Calculated properties

crystal & case & theory & remark & ε(+2/+1) above the valence band of orthorhombic-phase HfO$_{2}$ [eV] & adiabatic (+2/+1) trap level below the orthorhombic HfO$_{2}$ conduction band [eV] & (+2/+1) charge transition level above the VBM of amorphous SiO$_{2}$ [eV] & energy from the +2/+1 transition level up to the amorphous SiO$_{2}$ CBM [eV] & ε(+1/0) above the valence band of orthorhombic-phase HfO$_{2}$ [eV] & adiabatic (+1/0) trap level below the orthorhombic HfO$_{2}$ conduction band [eV] \\
\hline
V_O near the orthorhombic HfO$_{2}$(100)/amorphous SiO$_{2}$ interface & 3.0 Å into the orthorhombic HfO2 from interface 1, at a site bonded to 4 Hf & HSE06 & one site in one model; this method missed its lab check & 4.06 & 1.97 & 4.63 & 2.84 & 4.15 & 1.88 \\